Calculated properties

When TaTiSbO6 (space group P-1) is calculated with r²SCAN+U, the elongation of the Wulff polyhedron is 1.08, the flatness of the Wulff construction is 1.57, the area fraction of the dominant facet family in the Wulff shape is 35 %, the weighted surface energy γ̄ (Wulff shape) is 0.74 J/m², the 5 nm particle formation energy is -2.697 eV per atom and the sphericity of the Wulff shape is 0.88. When Sc3AsSe2 (space group Immm) is calculated with r²SCAN+rVV10, the elongation of the Wulff polyhedron is 1.01, the flatness of the Wulff construction is 1.016, the weighted surface energy γ̄ (Wulff shape) is 0.78 J/m², the 5 nm particle formation energy is -1.666 eV per atom and the sphericity of the Wulff shape is 0.82. We ran r²SCAN+rVV10 on In4Rb (space group I4/mmm) and found that its elongation of the Wulff polyhedron is 1.12, its flatness of the Wulff construction is 1, its area fraction of the dominant facet family in the Wulff shape is 40 %, its weighted surface energy γ̄ (Wulff shape) is 0.60 J/m², its 5 nm particle formation energy is -0.095 eV per atom and its sphericity of the Wulff shape is 0.96. When SnP4O12 (space group Pbcn) is calculated with DFT (r2SCAN), the elongation of the Wulff polyhedron is 1.189, the flatness of the Wulff construction is 1.09, the area fraction of the dominant facet family in the Wulff shape is 54 %, the weighted surface energy γ̄ (Wulff shape) is 0.75 J/m², the 5 nm particle formation energy is -2.078 eV per atom and the sphericity of the Wulff shape is 0.86.